First-principles data

Br3 Ru1 (P6$_{3}$/mcm), neutral missing bromine atom, 24-atom cell; r2SCAN; average DOS within approximately ±0.4 eV of the Fermi level: 0.715 states/eV per atom
UCuSb2 (P4/nmm), Co substituting for Cu, 1 in 8; PBEsol (remark: doubtful); average DOS within approximately ±0.4 eV of the Fermi level: 1.694 states/eV per atom; spin polarisation near the Fermi level: 77.38 %; total magnetic moment per cell: 17.04 μB; maximum local spin moment: 2.047 μB
Cu1 Ge4 La2 Ni1 (C2), lead-for-germanium substitution (site 2 of 4), 1 in 16; r2SCAN; average DOS within approximately ±0.4 eV of the Fermi level: 0.338 states/eV per atom
Hf3 N4 Ti1 (C2/m), neutral missing hafnium atom (site 3 of 4), 48-atom cell; GAM; average DOS within approximately ±0.4 eV of the Fermi level: 0.331 states/eV per atom
Fe4 Hf1 Mg1 (F-43m), scandium-for-hafnium substitution, 1 in 4; optPBE-vdW; average DOS within approximately ±0.4 eV of the Fermi level: 0.965 states/eV per atom; spin polarisation near the Fermi level: -6.53 %; total magnetic moment per cell: 24.07 μB; maximum local spin moment: 1.673 μB
Zr3SiC (Cmcm), As substituting for Si, 16.7% As; vdW-DF; average DOS within approximately ±0.4 eV of the Fermi level: 0.610 states/eV per atom
Al2 La6 N1 O1 (Fm-3m), silicon-for-aluminum substitution, 1 in 8; HSE06; average DOS within approximately ±0.4 eV of the Fermi level: 0.396 states/eV per atom
Br3 Cl3 Zr2 (P-62m), sulfur-for-bromine substitution, 1 in 9; rVV10; average DOS within approximately ±0.4 eV of the Fermi level: 0.230 states/eV per atom
Ga1 Ni6 W1 (P4/mmm); WC; average DOS within approximately ±0.4 eV of the Fermi level: 0.747 states/eV per atom
Pt1 S8 Sn2 Ti1 (P2/m); rVV10; average DOS within approximately ±0.4 eV of the Fermi level: 0.230 states/eV per atom
SrNiAl2 (R-3m), Ga substituting for Al, 1 in 16; HSE06; average DOS within approximately ±0.4 eV of the Fermi level: 0.557 states/eV per atom
Co3 Cu2 Ru1 (Amm2); r2SCAN; average DOS within approximately ±0.4 eV of the Fermi level: 0.849 states/eV per atom; spin polarisation near the Fermi level: -41.45 %; maximum local spin moment: 1.970 μB
Nb2 Pd9 Sb1 (P4/mmm), neutral missing niobium atom, 24-atom cell; LDA; average DOS within approximately ±0.4 eV of the Fermi level: 0.482 states/eV per atom
Cr1 Fe8 Nb3 (Cm), gold-for-iron substitution (site 1 of 4), 1 in 24; PBEsol (remark: doubtful: the cells may be in different spin or electronic states, so their differences needn't come from the stated change); average DOS within approximately ±0.4 eV of the Fermi level: 1.297 states/eV per atom; spin polarisation near the Fermi level: 6.69 %; total magnetic moment per cell: 4.148 μB; maximum local spin moment: 2.267 μB
Cu1 F6 Fr2 (Fm-3m), oxygen-for-fluorine substitution, 1 in 24; r2SCAN (remark: doubtful: the cells may differ in a second way, such as a distortion that only some of them made, so their differences needn't come from the stated change); average DOS within approximately ±0.4 eV of the Fermi level: 0.288 states/eV per atom
Au4In5Sn3 (Fmm2), neutral In vacancy (site 1 of 3), 24-atom cell; LDA; average DOS within approximately ±0.4 eV of the Fermi level: 0.371 states/eV per atom